Task: estimate the DFT-PBEsol result for Zr$_5$Te$_4$ (001) (I4/m) (thickness t = 3.8 Å).
Answer: E$_{vac}$ − E$_{CBM}$ 3.70 eV

Q: What does hybrid DFT (HSE06) give for the (11-20) surface of In3Ga2P4Sb (R3m) (6.2 Å film)?
A: The E$_{vac}$ − E$_{CBM}$ is 4.46 eV.

Q: What does hybrid DFT (HSE06) give for the (001) surface of SnGe2 (Imma) (9.0 Å film, hydrogen-capped)?
A: The E$_{vac}$ − E$_{CBM}$ is 3.68 eV.

Task: estimate the DFT-PBEsol result for Sc$_2$InN$_3$ (010) (Pmmn) (thickness t = 6.8 Å).
Answer: E$_{vac}$ − E$_{CBM}$ 2.89 eV

Q: What does MS-B86bl give for ordered Ge$_{0.2}$Si$_{0.8}$ (101) (I4$_1$/amd) (slab thickness 11.5 Å, H-passivated)?
A: The E$_{vac}$ − E$_{CBM}$ is 3.43 eV.

Q: What does HSE12s give for a film, in (001) orientation, of Cr$_2$TeO$_6$ (~9 Å thick)?
A: The E$_{vac}$ − E$_{CBM}$ is 5.57 eV.

Q: What does DFT (LDA) give for an isolated sheet of ReSTe (P$\bar{1}$) (2-layer)?
A: The E$_{vac}$ − E$_{CBM}$ is 4.29 eV.

Task: estimate the DFT (r2SCAN) result for the (010) surface of La2YScO6 (P21/c) (8.9 Å film).
Answer: E$_{vac}$ − E$_{CBM}$ 1.84 eV

Q: What does hybrid DFT (HSE06) give for the (110) surface of Sr2AgBi (Fm-3m) (11.2 Å film)?
A: The E$_{vac}$ − E$_{CBM}$ is 2.77 eV.

Task: estimate the DFT-PBEsol result for Lu on the Sc site in a sheet of ScI$_3$ (substitution level 1/8).
Answer: E$_{vac}$ − E$_{CBM}$ 4.07 eV

Task: estimate the vdW-DF3-opt1 result for an isolated sheet of BiSeBr (remark: doubtful).
Answer: E$_{vac}$ − E$_{CBM}$ 4.88 eV

Task: estimate the HISS+SOC result for scheelite-type LiLuF$_4$ (001) (thickness t = 10.5 Å).
Answer: E$_{vac}$ − E$_{CBM}$ 1.37 eV

Task: estimate the HSEsol result for Cd$_2$SPo (110) (I$\bar{4}$2d) (thickness t = 6.7 Å).
Answer: E$_{vac}$ − E$_{CBM}$ 3.81 eV

Task: estimate the DFT (r2SCAN) result for Cd$_4$SnS$_3$Te$_2$ (11$\bar{2}$0) (R3m) (thickness t = 4.1 Å).
Answer: E$_{vac}$ − E$_{CBM}$ 3.30 eV

Q: What does hybrid DFT (HSE06) give for AlZrTaO$_6$ (100) (P4$_2$nm) (thickness t = 4.7 Å)?
A: The E$_{vac}$ − E$_{CBM}$ is 3.42 eV.

Q: What does sX-LDA give for LiAuH$_2$ (10$\bar{1}$0) (R$\bar{3}$m) (thickness t = 9.1 Å)?
A: The E$_{vac}$ − E$_{CBM}$ is 4.00 eV.

Q: What does MS0 give for the (110) surface of Ra2CaSeO6 (Fm-3m) (11.7 Å film)?
A: The E$_{vac}$ − E$_{CBM}$ is 2.87 eV.

Task: estimate the DFT (LDA) result for the (010) surface of Cd2ZnSe3 (Imm2) (18.9 Å film).
Answer: E$_{vac}$ − E$_{CBM}$ 4.91 eV

Q: What does DFT-PBEsol give for Zn$_3$Sb$_2$ (100) (P$\bar{1}$) (thickness t = 8.4 Å)?
A: The E$_{vac}$ − E$_{CBM}$ is 3.88 eV.

Q: What does vdW-DF3-opt2 give for the (001) surface of InP (P42/mnm) (18.7 Å film)?
A: The E$_{vac}$ − E$_{CBM}$ is 4.72 eV.
As measured, InP (F-43m) has an electron affinity of 4.4 eV (approximate value).

Q: What does hybrid DFT (HSE06) give for Na$_3$GaI$_4$ (100) (I4/mmm) (thickness t = 12.8 Å)?
A: The E$_{vac}$ − E$_{CBM}$ is 2.11 eV.

Task: estimate the hybrid DFT (HSE06) result for In$_4$P$_2$AsSb (11$\bar{2}$0) (P3m1) (thickness t = 4.3 Å).
Answer: E$_{vac}$ − E$_{CBM}$ 3.34 eV

Q: What does MGGAC give for an isolated sheet of At (Cmce) (4-layer)?
A: The E$_{vac}$ − E$_{CBM}$ is 4.64 eV.

Q: What does DFT (r2SCAN) give for VSiSb (100) (P4/nmm) (thickness t = 3.5 Å)?
A: The E$_{vac}$ − E$_{CBM}$ is 4.51 eV.